First-principles data

* W₂NiPt₃ (#59), (110) facet: PET-MAD, on structures that it relaxed and DFT didn't (remark: on (110), O next to W, H to Pt and W) dissociation barrier of adsorbed H₂O (MLIP, on MLIP-relaxed structures) 0.49 eV, transition-state energy for H₂O dissociation (MLIP energies and geometries) -0.45 eV
* AuTi₃N₂ (#194), (101̄0) facet: PET-MAD, on structures that it relaxed and DFT didn't (remark: on (10−10), O next to Ti, H to Au and Ti) dissociation barrier of adsorbed H₂O (MLIP, on MLIP-relaxed structures) 0.44 eV, transition-state energy for H₂O dissociation (MLIP energies and geometries) -0.77 eV, E_ads(dissociated H₂O, adjacent fragments, MLIP//MLIP) -3.19 eV